Computed values

an isolated pair of neutral Sc and Cu atoms, lowest electronic state found, the interaction energy over the bare nuclei's repulsion
functional: scalar-relativistic r2SCAN
remark: not checked against measurements
Coulomb screening function at an internuclear distance of 0.2 Å: 0.256
Coulomb screening function at an internuclear distance of 0.25 Å: 0.195
Coulomb screening function at an internuclear distance of 0.3 Å: 0.150
Coulomb screening function at an internuclear distance of 0.35 Å: 0.119
Coulomb screening function at an internuclear distance of 0.4 Å: 0.0961
Coulomb screening function at an internuclear distance of 0.45 Å: 0.0790

an isolated pair of neutral S and Ga atoms, lowest electronic state found, the interaction energy over the bare nuclei's repulsion
functional: scalar-relativistic r2SCAN
remark: not checked against measurements
Coulomb screening function at an internuclear distance of 0.5 Å: 0.0680
Coulomb screening function at an internuclear distance of 0.6 Å: 0.0453
Coulomb screening function at an internuclear distance of 0.7 Å: 0.0296
Coulomb screening function at an internuclear distance of 0.8 Å: 0.0199
Coulomb screening function at an internuclear distance of 0.9 Å: 0.0139
Coulomb screening function at an internuclear distance of 1 Å: 0.00985